Within r2SCAN with HSE06 band edges, Cr$_{i}$ in boron carbide (B$_4$C) (Cm, No. 8) (at the chemical-potential limit giving the lowest formation energy, Δμ(Cr) = -0.74 eV (elemental reference)) (remark: a lower state may be missing; the defect may not keep this charge in a larger cell; an unsure finite-size correction; not checked against measurements) is found to have an energy of formation for net charge +4 with the electron chemical potential at the VBM of 3.26 eV.
Within r2SCAN+rVV10 with HSE06 band edges + a hydrogenic model with r2SCAN's band mass, Bi$_{Ge}$ in alpha-germanium telluride (R3m, No. 160) (growth conditions chosen to minimise the dopant's formation energy, chemical potentials of -0.68 eV (Bi) and 0 eV (Ge) referenced to the elements) (remark: not checked against measurements) is found to have an energy of formation for net charge 0 with the electron chemical potential at the VBM of 1.21 eV.
Within r2SCAN+rVV10 with HSE06 band edges, Li$_{Cd}$ in wurtzite cadmium selenide (growth conditions chosen to minimise the dopant's formation energy, chemical potentials of -2.13 eV (Li) and -1.45 eV (Cd) referenced to the elements) (remark: not checked against measurements) is found to have an energy of formation for net charge +1 with the electron chemical potential at the VBM of 1.27 eV, an energy of formation for net charge -1 with the electron chemical potential at the VBM of 1.24 eV and an energy of defect formation with the Fermi level at the gap centre of 0.45 eV.
Ta$_{W}$ in tungstenite (tungsten disulfide) (P6$_3$/mmc, No. 194) (growth conditions chosen to minimise the dopant's formation energy, chemical potentials of -3.17 eV (Ta) and -2.29 eV (W) referenced to the elements) was studied in r2SCAN+rVV10 with HSE06 band edges (remark: not checked against measurements), where its energy of formation for net charge -1 with the electron chemical potential at the VBM equals 0.22 eV and its energy of defect formation with the Fermi level at the gap centre equals -0.57 eV.